crystal, symmetry, theory, free f ion's effective moment at 300 K [μB]
Mo3Ce2O12, C2/c, the free ion's multiplets, 2.6
YSmRbCsS4, Pmma, the free ion's multiplets, 1.6
Dy2O2CN2, P-3m1, the free ion's multiplets, 10.6
MnCeGe, P4/nmm, the free ion's multiplets, 2.6